DFT results

## Na3PrTm2S6 in C2/m
DFT-r2SCAN results
nearest-neighbour bond length d(Tm–S): 2.72 Å
nearest-neighbour bond length d(Na–S): 2.84 Å
nearest-neighbour bond length d(Pr–S): 2.84 Å

## CdCl₅Cs₃ in No. 140
r2SCAN+rVV10 results
avg. Bader charge (Cs): 0.87 e
avg. Bader charge (Cd): 1.13 e
avg. Bader charge (Cl): -0.75 e